crystal & case & theory & remark & result \\
\hline
the reaction Sc(CH3NCH2)* → Sc* + CH3NCH2* on Sc/Si-terminated ScSi(010) (axes c < a < b) & - & RPBE//rev-vdW-DF2 & this method puts whole depositions too far uphill & ΔE_rxn (species adsorbed separately) 1.43 eV \\
fluorinated β-Ga2O3 (010) surface with an F coverage of 11.6 nm⁻² & ligand transfer F* + CCl4 → Cl* + CFCl3, which hands Cl to a top Ga atom (originally bonded to 3 F and 2 O), 1.37 nm^2 surface supercell & r2SCAN+rVV10 & not checked against measurements; the ligand ends on another atom; the surface is metastable, as it has a lower form & reaction energy from the most strongly bound state found to the separated products 0.66 eV \\
β-Si3N4(0001) with surface group densities of 6.0 nm⁻² for NH2 and 6.0 nm⁻² for NH & etch step (*N)GeF3 + HF(g) → *NH + GeF4(g) (HF breaking the last Ge-N back bond; once the site has reacted with 2 HF; Ge in place of the reacting Si atom; the site also has a dative bond to *NH; the site also has a dative bond to *NH2), supercell cross-section 1.50 nm² & HSE06-D3(BJ)//r2SCAN+rVV10 & not checked against measurements; other bonds change too; the reference surface relaxed to a lower form & overall reaction energy (isolated reactants to isolated products) 0.63 eV \\
reaction Rh(Cp)* + O* → Rh(cyclo[CCHCHCHCH])* + OH* on Rh(100) & - & rev-vdW-DF2 & this method puts whole depositions too far uphill; an adsorbate's ring lies on the surface, and has nearly left its metal & ΔE_rxn (species adsorbed separately) -0.14 eV \\
NiF2(110) surface & ligand transfer F* + AlCl(CH3)2 → Cl* + AlF(CH3)2, which hands Cl to a top Ni atom (originally bonded to 5 F), 1.20 nm^2 surface supercell & HSE06-D3(BJ)//r2SCAN+rVV10 & not checked against measurements; the ligand ends on another atom & overall reaction energy, separated reactants to separated products -0.54 eV \\
the reaction Ni(CH2CHCH2)(Cp)* → Ni(Cp)* + CH2CHCH2* on Si-terminated NiSi2(111) precovered with 15.6 Ni per nm² & 1.15 nm² cell & rev-vdW-DF2 & this method puts whole depositions too far uphill & ΔE_rxn (species adsorbed separately) -0.31 eV \\
CH3OH* → CH3O* + H* step on an Ru(10-15) slab with 2.4 Me-amd per nm² already adsorbed & 1.69 nm² cell, Me-amd: N,N'-dimethylacetamidinate & optB88-vdW//rev-vdW-DF2 & not checked against measurements & ΔE_rxn (species adsorbed separately) -0.36 eV \\
clean Si(111)-2×2 with adatoms & reaction Sb(CH3)3(g) → Sb(CH3)2* + CH3* (dissociative adsorption; Sb(CH3)2 goes to the Si rest atom and CH3 to the Si adatom) at an adatom and the nearest rest atom (bare Si and bare Si), 1.54 nm² cell & RPBE//r2SCAN+rVV10 & not checked against measurements & reaction energy ΔE, separated reactants → product -1.62 eV \\